{"compound": "SnBrI", "system": "2D sheet, in the unit cell of PbBrI", "method": "revPBE", "theoretical band gap [eV]": 2.17}
{"compound": "InGaAl₂N₄", "space_group": "P3m1", "method": "PBE0@PBE", "theoretical band gap [eV]": 2.97}
{"compound": "Mo₄SSe₇", "space_group": "P3m1", "method": "GFN1-xTB (tight binding)", "remark": "doubtful: it relaxed to a cell whose proportions differ from the given one's by over 8%", "theoretical band gap [eV]": 0.55}
{"compound": "B1 NaI", "measured": "band gap 5.86 eV", "method": "DFT-PBE", "theoretical band gap [eV]": 3.58}
{"compound": "nickeline (NiAs)", "space_group": "P6₃/mmc", "system": "+1% equibiaxial strain in (101̄0)", "measured": "unstrained NiAs (niccolite, P63/mmc): band gap 0 eV (metallic, no gap)", "method": "DFT-PBE", "theoretical band gap [eV]": 0.00}
{"compound": "MgZnGeO₄", "space_group": "I2₁2₁2₁", "system": "ε_[010] = +2.4%, uniaxial", "method": "HSE06@PBE", "theoretical band gap [eV]": 4.24}
{"compound": "Si", "measured": "band gap 1.1 eV (diamond structure, 0 K)", "method": "hybrid DFT (HSE06)", "theoretical band gap [eV]": 1.16}
{"compound": "Ba₂AlTaO₆", "space_group": "Fm3̄m", "method": "GW (G0W0@PBE)", "theoretical band gap [eV]": 5.14}